| formula | space group | functional | result |
|---|---|---|---|
| Rb2NaPu3O12 | R-3m, rhombohedral | HSE06 | calculated minimum direct energy gap 2.56 eV |
| SrCaPdO3 | Imm2, orthorhombic | r2SCAN | ΔHf -2.30 eV/atom |
| Fe5NiRh6 | Cmmm, orthorhombic | r2SCAN | ΔHf -0.20 eV/atom |
| YbMn2As2 | P-3m1, trigonal | r2SCAN | G-modulus 43.7 GPa; Young's modulus E 106 GPa; Poisson's ratio 0.21; theoretical density 6.94 g cm⁻³; inverse volume compressibility 61.6 GPa; Ranganathan–Ostoja-Starzewski anisotropy index 0.21 |